ZrHfC<sub>2</sub> [R-3m, No. 166] | r2SCAN meta-GGA | shear modulus: 183 GPa | Young's modulus: 436 GPa | Poisson ratio: 0.19 | density: 9.54 g/cm³ | hydrostatic bulk modulus: 238 GPa | universal anisotropy index: 0.01
Li2PaF6 [P-31m] | r2SCAN meta-GGA | volume: 12.2 Å³/atom
Ni<sub>3</sub>CoSc<sub>2</sub> [R-3m, No. 166] | r2SCAN meta-GGA | field gradient Vzz (Sc): 0.50 ×10²¹ V/m² | field gradient's asymmetry (Sc): 0.00 | quadrupole coupling size (Sc): 2.66 MHz | highest NQR line (Sc): 0.571 MHz | field gradient Vzz (Co): 1.87 ×10²¹ V/m² | field gradient's asymmetry (Co): 0.00
Au2ScO4 [C2/c] | HSE06 hybrid DFT | calculated band gap: 1.77 eV
NbZnSr<sub>2</sub>O<sub>6</sub> [P2<sub>1</sub>/c, No. 14] | HSE06 hybrid DFT | sizes of the largest moments within atomic spheres (O): 0.16 μB | sizes of the largest moments within atomic spheres (Zn): 0.12 μB
Ta<sub>2</sub>MnRa<sub>3</sub>O<sub>9</sub> [P-3m1, No. 164] | r2SCAN+U | sizes of spin moments (with spin-orbit coupling, Mn): 4.30 μB
UMnTe<sub>3</sub> [Cmcm, No. 63] | r2SCAN+rVV10 | resistivity times mean free path along worst axis: 159 ×10⁻¹⁶ Ω m² | spin polarisation of current: 76 %
Al<sub>20</sub>V<sub>2</sub>Eu [Fd-3m, No. 227] | r2SCAN meta-GGA | bulk modulus: 98 GPa
Ba2GdNbO6 [I4/m] | r2SCAN meta-GGA | mean Bader basin volume (Ba): 23.1 Å³ | mean Bader basin volume (Gd): 13.9 Å³ | mean Bader basin volume (Nb): 8.8 Å³ | mean Bader basin volume (O): 14.1 Å³
Ga<sub>2</sub>Zr<sub>3</sub>Hf [Fmm2, No. 42] | r2SCAN meta-GGA | bulk modulus: 115 GPa
SnMgGe<sub>2</sub>O<sub>6</sub> [C2/c, No. 15] | r2SCAN meta-GGA | hole mass (along b): 1.7 m_e | hole mass (at 20° from c): 2.1 m_e | hole mass (at 20° from the normal to the bc plane): 9.3 m_e
NaMnBr2Cl [Cmcm] | r2SCAN+U+rVV10 | mean Bader charge (Na): 0.89 e | mean Bader charge (Mn): 1.40 e | mean Bader charge (Br): -0.75 e | mean Bader charge (Cl): -0.80 e